## orthorhombic CrCoP₂ (Pmn2₁)
r2SCAN meta-GGA results
intraband plasma frequency: 2.87 eV
rms electron group velocity at EF: 3.35 ×10⁵ m/s
electrical resistivity times electron MFP: 21.6 ×10⁻¹⁶ Ω m²
smallest intraband plasma frequency: 2.35 eV
largest principal value of ωp: 3.44 eV
ρ × λ (best axis): 15.4 ×10⁻¹⁶ Ω m²

## rhombohedral LaCoNi₂ (R-3m)
r2SCAN meta-GGA results
intraband plasma frequency: 3.64 eV
rms electron group velocity at EF: 3.80 ×10⁵ m/s
electrical resistivity times electron MFP: 14.9 ×10⁻¹⁶ Ω m²
smallest intraband plasma frequency: 2.78 eV
largest principal value of ωp: 4.00 eV
ρ × λ (best axis): 12.4 ×10⁻¹⁶ Ω m²

## AmTiSi3O9 (P-6c2)
r2SCAN+U results
intraband plasma frequency: 0.35 eV
rms electron group velocity at EF: 0.45 ×10⁵ m/s
electrical resistivity times electron MFP: 205 ×10⁻¹⁶ Ω m²
smallest intraband plasma frequency: 0.24 eV
largest principal value of ωp: 0.51 eV
ρ × λ (best axis): 97.6 ×10⁻¹⁶ Ω m²

## Mg6PdIn2 (P-62m)
r2SCAN meta-GGA results
intraband plasma frequency: 5.48 eV
rms electron group velocity at EF: 8.20 ×10⁵ m/s
electrical resistivity times electron MFP: 14.7 ×10⁻¹⁶ Ω m²
smallest intraband plasma frequency: 5.26 eV
largest principal value of ωp: 5.89 eV
ρ × λ (best axis): 13.9 ×10⁻¹⁶ Ω m²

## monoclinic Sc₂Mn₂GeSiC (Cm)
r2SCAN meta-GGA results
intraband plasma frequency: 2.22 eV
rms electron group velocity at EF: 2.45 ×10⁵ m/s
electrical resistivity times electron MFP: 26.3 ×10⁻¹⁶ Ω m²
smallest intraband plasma frequency: 1.42 eV
largest principal value of ωp: 2.98 eV
ρ × λ (best axis): 15.4 ×10⁻¹⁶ Ω m²

## tetragonal DyPt₂Ge₂ (I4/mmm)
r2SCAN meta-GGA results
intraband plasma frequency: 5.29 eV
rms electron group velocity at EF: 6.42 ×10⁵ m/s
electrical resistivity times electron MFP: 12.1 ×10⁻¹⁶ Ω m²
smallest intraband plasma frequency: 4.90 eV
largest principal value of ωp: 5.99 eV
ρ × λ (best axis): 10.2 ×10⁻¹⁶ Ω m²

## hexagonal Co₅Pt (P-62m)
r2SCAN meta-GGA results
intraband plasma frequency: 5.90 eV
rms electron group velocity at EF: 4.30 ×10⁵ m/s
electrical resistivity times electron MFP: 7.93 ×10⁻¹⁶ Ω m²
smallest intraband plasma frequency: 5.72 eV
largest principal value of ωp: 5.99 eV
ρ × λ (best axis): 6.48 ×10⁻¹⁶ Ω m²

## tetragonal Er₂Mn₃Si₅ (P4/mnc)
r2SCAN meta-GGA results
intraband plasma frequency: 1.71 eV
rms electron group velocity at EF: 2.07 ×10⁵ m/s
electrical resistivity times electron MFP: 38.9 ×10⁻¹⁶ Ω m²
smallest intraband plasma frequency: 1.27 eV
largest principal value of ωp: 2.35 eV
ρ × λ (best axis): 22.0 ×10⁻¹⁶ Ω m²

## Co6AuP4 (P-6m2)
r2SCAN meta-GGA results
intraband plasma frequency: 2.27 eV
rms electron group velocity at EF: 2.92 ×10⁵ m/s
electrical resistivity times electron MFP: 33.1 ×10⁻¹⁶ Ω m²
smallest intraband plasma frequency: 2.18 eV
largest principal value of ωp: 2.43 eV
ρ × λ (best axis): 25.6 ×10⁻¹⁶ Ω m²

## tetragonal Ti₂Co₅SiB₂ (P4/mbm)
r2SCAN meta-GGA results
intraband plasma frequency: 2.41 eV
rms electron group velocity at EF: 2.40 ×10⁵ m/s
electrical resistivity times electron MFP: 22.0 ×10⁻¹⁶ Ω m²
smallest intraband plasma frequency: 1.58 eV
largest principal value of ωp: 3.52 eV
ρ × λ (best axis): 11.2 ×10⁻¹⁶ Ω m²

## orthorhombic YbNiIn₄ (Cmcm)
r2SCAN meta-GGA results
intraband plasma frequency: 4.36 eV
rms electron group velocity at EF: 6.09 ×10⁵ m/s
electrical resistivity times electron MFP: 16.6 ×10⁻¹⁶ Ω m²
smallest intraband plasma frequency: 3.39 eV
largest principal value of ωp: 5.19 eV
ρ × λ (best axis): 12.2 ×10⁻¹⁶ Ω m²

## orthorhombic Au₆Bi₅ (Cmmm)
r2SCAN meta-GGA results
intraband plasma frequency: 6.13 eV
rms electron group velocity at EF: 9.34 ×10⁵ m/s
electrical resistivity times electron MFP: 12.9 ×10⁻¹⁶ Ω m²
smallest intraband plasma frequency: 5.01 eV
largest principal value of ωp: 6.87 eV
ρ × λ (best axis): 10.6 ×10⁻¹⁶ Ω m²

## tetragonal Ni₅Sn₇ (I4mm)
r2SCAN meta-GGA results
intraband plasma frequency: 3.68 eV
rms electron group velocity at EF: 5.16 ×10⁵ m/s
electrical resistivity times electron MFP: 20.3 ×10⁻¹⁶ Ω m²
smallest intraband plasma frequency: 3.50 eV
largest principal value of ωp: 4.02 eV
ρ × λ (best axis): 17.5 ×10⁻¹⁶ Ω m²

## ScCo2Ga (P4/mmm)
r2SCAN meta-GGA results
intraband plasma frequency: 0.75 eV
rms electron group velocity at EF: 2.80 ×10⁵ m/s
electrical resistivity times electron MFP: 276 ×10⁻¹⁶ Ω m²
smallest intraband plasma frequency: 0.75 eV
largest principal value of ωp: 0.77 eV
ρ × λ (best axis): 256 ×10⁻¹⁶ Ω m²

## orthorhombic BaSnBi (Cmcm)
r2SCAN+rVV10 results
intraband plasma frequency: 3.39 eV
rms electron group velocity at EF: 6.30 ×10⁵ m/s
electrical resistivity times electron MFP: 31.7 ×10⁻¹⁶ Ω m²
smallest intraband plasma frequency: 1.76 eV
largest principal value of ωp: 4.70 eV
ρ × λ (best axis): 18.3 ×10⁻¹⁶ Ω m²

## Ta2WTe6 (C2/m)
r2SCAN+rVV10 results
intraband plasma frequency: 1.44 eV
rms electron group velocity at EF: 2.82 ×10⁵ m/s
electrical resistivity times electron MFP: 71.9 ×10⁻¹⁶ Ω m²
smallest intraband plasma frequency: 0.89 eV
largest principal value of ωp: 2.03 eV
ρ × λ (best axis): 39.6 ×10⁻¹⁶ Ω m²